Formula	Space group	Method	Volume [Å³ per atom]
YCuSnS3	Ama2, #40	CAM-B3LYP	23